First-principles data

With DFT-r2SCAN, we obtain for Ni3Ga2Ge (space group P63/mmc, hexagonal) a formation energy of -0.37 eV/atom.

Calculations on CrTi2V2S6 (space group R-3, rhombohedral) with DFT-r2SCAN yield a formation energy of -1.36 eV/atom.

Calculations on Fe3Co3Pt2 (space group R-3m) with DFT-r2SCAN yield a formation energy of -0.16 eV/atom.

With r²SCAN+U, we obtain for Y2NiSiO6 (space group I-42d, tetragonal) a formation energy of -3.14 eV/atom.

Calculations on CsTlFeCrVO5(PO4) (space group C2/m) with r²SCAN+U yield a formation energy of -2.19 eV/atom.

With DFT-r2SCAN, we obtain for NbCrGe (space group P-62m, hexagonal) a formation energy of -0.30 eV/atom.

With DFT-r2SCAN, we obtain for In2Ge3N4 (space group P-1, triclinic) a formation energy of -0.01 eV/atom.

Calculations on LaCu3O6 (space group P31m, trigonal) with DFT-r2SCAN yield a formation energy of -1.42 eV/atom.

Calculations on AgTiO2 (space group Cmc21, orthorhombic) with r²SCAN+U yield a formation energy of -2.43 eV/atom.

With r²SCAN+rVV10, we obtain for NiRh4Bi5 (space group C2/c, monoclinic) a formation energy of -0.12 eV/atom.

With DFT-r2SCAN, we obtain for Cs4PH2I3 (space group Fmm2) a formation energy of -1.21 eV/atom.

With DFT-r2SCAN, we obtain for SrIn2GeO6 (space group I41/acd, tetragonal) a formation energy of -2.16 eV/atom.

Calculations on Ga2Ge7 (space group P-43m, cubic) with DFT-r2SCAN yield a formation energy of 0.18 eV/atom.

Calculations on In2SnO4 (space group P-3) with r²SCAN+rVV10 yield a formation energy of -1.71 eV/atom.

With DFT-r2SCAN, we obtain for CaSi2Sb (space group P2/c, monoclinic) a formation energy of -0.42 eV/atom.

With r²SCAN+rVV10, we obtain for GaSnSbSe5 (space group P21/m, monoclinic) a formation energy of -0.43 eV/atom.